Simulation summary

We ran PET-OMat-S (machine-learned potential) on the zirconium aluminum carbide Zr5AlC2 (P-6m2) and found that its lowest optical phonon frequency at Γ (imaginary shown as negative) is 52.16 cm-1.
When Sc5Bi (Cmmm) is calculated with PET-MAD-S 1.6 (machine-learned potential), the lowest optical phonon frequency at Γ (imaginary shown as negative) is 94.42 cm-1.
We ran DFT-PBEsol on Li2Ga2Se3Te (C2) and found that its lowest optical phonon frequency at Γ (imaginary shown as negative) is 59.03 cm-1, its average electronic part of the relative permittivity is 6.487 and its directionally averaged long-wavelength refractive index is 2.547.
We ran HISS on the Sc-Rh-Pt compound Sc3Rh2Pt (P4/mmm) and found that its lowest optical phonon frequency at Γ (imaginary shown as negative) is 88.46 cm-1.
When C5H5FAtN (P21/m) is calculated with PET-MAD-S 1.6+D3(BJ) (machine-learned potential), the lowest optical phonon frequency at Γ (imaginary shown as negative) is -32.33 cm-1.
When the Ru-Ni-Al compound Ru3NiAl4 (Cmmm) is calculated with PET-OMat-S (machine-learned potential), the lowest optical phonon frequency at Γ (imaginary shown as negative) is 143.1 cm-1.
We ran r2SCAN+D3(BJ) on C11H12FIN4O3 (P1) (under 2 GPa pressure) and found that its lowest optical phonon frequency at Γ (imaginary shown as negative) is 52.19 cm-1.
We ran r2SCAN+D3(BJ)-ATM on Ca2Sb2O7 (P21) and found that its lowest optical phonon frequency at Γ (imaginary shown as negative) is 54.58 cm-1.
When the scandium titanium chromium oxide ScTi2CrO6 (R3) is calculated with SevenNet-0 (machine-learned potential), the lowest optical phonon frequency at Γ (imaginary shown as negative) is -42.76 cm-1.
When ordered MgTe0.2Se0.8 (Immm) is calculated with vdW-DF-cx, the lowest optical phonon frequency at Γ (imaginary shown as negative) is 60.07 cm-1.
We ran Stillinger-Weber (force field) on ordered HgSe0.75Te0.25 (R3m) and found that its lowest optical phonon frequency at Γ (imaginary shown as negative) is 28.85 cm-1.
We ran PET-OMAD-S (machine-learned potential) on BaCaAl2Bi4 (Imma) and found that its lowest optical phonon frequency at Γ (imaginary shown as negative) is 23.49 cm-1.
We ran DFT-PBEsol on the strontium zirconium titanium oxide Sr3ZrTi2O9 (P-3m1) (lattice parameters set to Ba3ZrTi2O9 values) and found that its lowest optical phonon frequency at Γ (imaginary shown as negative) is -109.6 cm-1, its average electronic part of the relative permittivity is 5.718, its directionally averaged long-wavelength refractive index is 2.391 and its Δn (ne − no) is -0.008.
When C4H12Br4CuN2 (C2/c) (under 3 GPa pressure) is calculated with SevenNet-0+D3(BJ) (machine-learned potential), the lowest optical phonon frequency at Γ (imaginary shown as negative) is 34.54 cm-1.
When ZnHgSSe (P3m1) (biaxially strained by -1.5% in the (10-10) plane) is calculated with DFT-r2SCAN, the lowest optical phonon frequency at Γ (imaginary shown as negative) is 32.05 cm-1.
We ran DFT-r2SCAN on cubic double perovskite Ba2UZnO6 (biaxially strained by +3% in the (001) plane) and found that its lowest optical phonon frequency at Γ (imaginary shown as negative) is -61.38 cm-1, its average electronic part of the relative permittivity is 4.452 and its directionally averaged long-wavelength refractive index is 2.110.
When the sodium nickel sulfide Na2NiS2 (Ibam) is calculated with PET-OMat-S (machine-learned potential) (remark: not the ground state), the lowest optical phonon frequency at Γ (imaginary shown as negative) is 74.75 cm-1.
We ran DFT (LDA) on the iron gallium germanide Fe5GaGe2 (I4/mmm) and found that its lowest optical phonon frequency at Γ (imaginary shown as negative) is 133.2 cm-1.
When HfRhCoGa (F-43m) is calculated with SevenNet-l3i5 (machine-learned potential), the lowest optical phonon frequency at Γ (imaginary shown as negative) is 62.08 cm-1.
When the Pt-Fe-Pd-Ni compound PtFePdNi (P2/m) is calculated with SevenNet-0 (machine-learned potential), the lowest optical phonon frequency at Γ (imaginary shown as negative) is 29.04 cm-1.
We ran DFT-PBEsol on CuAgSbO3 (Pc) and found that its lowest optical phonon frequency at Γ (imaginary shown as negative) is 39.65 cm-1.
We ran r2SCAN+D3(BJ) on ordered AlTe0.5Se0.5 (P63mc) and found that its lowest optical phonon frequency at Γ (imaginary shown as negative) is 18.34 cm-1.
We ran DFT-r2SCAN on the Ag-Au-In compound Ag2AuIn4 (C2/m) and found that its lowest optical phonon frequency at Γ (imaginary shown as negative) is 44.17 cm-1.
When the rubidium lead iodide RbPbI3 (R-3c) is calculated with DFT-PBEsol, the lowest optical phonon frequency at Γ (imaginary shown as negative) is -29.26 cm-1.